First-principles data

formula & space group & system & functional & remark & result \\
\hline
GaIr₂Ni & Fm3̄m & - & PBEsol+DMFT & - & max. long-lived d moment (PM state) 0.364 Bohr magnetons; largest equal-time local magnetic moment of any d shell 1.077 Bohr magnetons \\
CRh₂RuY & P4/mmm & Ru_Rh× defect, supercell size: 30 atoms & HSE06 & - & DOS near EF (about ±0.4 eV) 0.394 states/eV per atom \\
As₂FeZr₆ & P6̄2m & - & r²SCAN+rVV10 & - & calculated VBM–CBM gap 0.00 eV \\
tetragonal indium monotelluride & - & Ca_In defect (10-fold site), 1/16 substitution & PBEsol & doubtful: the cell's symmetry or starting geometry may have kept it from a lower structure & energy of substitution -2.42 eV \\
MgGaAlSe2Te2 & P1 & - & PET-OMat-S (machine-learned potential) & - & heat of formation -0.70 eV atom⁻¹ \\
GaHf₃N₂ & P6₃/mmc & - & r2SCAN & - & DOS near EF (about ±0.4 eV) 0.346 states/eV per atom \\
Sn2Pb2GeSTe4 & Imm2 & - & LDA & - & V/N 29.2 Å3/atom \\
CrN₅Ti₂Zr₂(1 1 0) slab & I4/mmm & film 4.4 angstroms in thickness & r²SCAN+rVV10 & - & net magnetization 0.34 Bohr magnetons per atom \\